[MACE-MPA-0 (machine-learned potential)] InCu2Pt (P4/mmm): elastic tensor component C44 = 63.76 GPa, Poisson's ratio (Voigt–Reuss–Hill average) = 0.337, polycrystalline longitudinal sound velocity = 4.121 km s⁻¹, transverse sound velocity v_t of the polycrystalline aggregate = 2.042 km s⁻¹, Debye temperature derived from elastic moduli = 276.1 K
[DFT (r2SCAN)] Zr4YO9 (P1), at 5 GPa: unit-cell edge length a = 5.158 Å, unit-cell parameter b = 5.991 Å, unit cell dimension c = 6.277 Å, volumetric mass density = 5.939 g/cm³, mean nearest-neighbor separation = 2.096 Å, minimum first-shell distance around O = 2.026 Å
[DFT (r2SCAN)] InSc3N4 (I4/mmm): calculated electronic band gap = 1.00 eV
[DFT (r2SCAN)] Cu5SnSb (P4/mmm): ρ_ab (phonon-limited, 300 K) = 8.427 micro-ohm cm, phonon-induced electrical resistivity in the c direction at 300 K = 12.61 micro-ohm cm, total EPC strength λ = 0.277, average distance an electron travels between collisions at 300 K = 14.35 nm
[DFT (r2SCAN)] SnZrO4 (I-4m2): E_f = -2.77 eV/atom
[DFT (PBEsol)] L12 Fe3Ge, +1.6% biaxial strain in the (001) plane, other dimensions held (remark: without LO-TO splitting): highest phonon wavenumber at q = 0 (without LO–TO splitting) = 269 cm⁻¹
[hybrid DFT (HSE06)] CsO2F2 (C2/m) (remark: doubtful: it relaxed to a cell whose proportions differ from the given one's by over 8%): volume = 24.6 Å^3/atom
[vdW-DF2] TaLaBa2O6 (C2/m), -3% biaxial strain in the (001) plane, other dimensions held: strain energy = 26.56 meV atom⁻¹, average in-plane stress (tensile positive) = -8.702 GPa
[DFT (PBEsol)] orthorhombic Bi2SiO5 (Cmc21), -2% uniaxial strain along [100]: static relative permittivity = 31.2; vs observed: unstrained Bi2SiO5 (orthorhombic, Cmc21): static permittivity 30
[DFT (r2SCAN)] InSc2Te (R3m): density of states N(E) averaged over approximately E_F ± 0.2 eV = 0.743 states/eV per atom, unscreened plasma energy averaged over polarisation directions = 2.655 eV, ħω_p,ab = 2.770 eV, unscreened plasma frequency along c = 2.407 eV, direction-averaged ρλ = 22.71 10⁻¹⁶ Ω m², (ρλ)_ab = 20.05 10⁻¹⁶ Ω m²
[hybrid DFT (HSE06)] AlAg2Ti (Fm-3m): wavenumber of the lowest-lying optical phonon at the Brillouin zone centre (negative if imaginary) = 114.8 cm⁻¹
[DFT-LDA] Mg2C3 (Pnnm), -2.4% biaxial strain in the (001) plane: strain energy = 8.851 meV atom⁻¹, average in-plane stress (tensile positive) = -4.805 GPa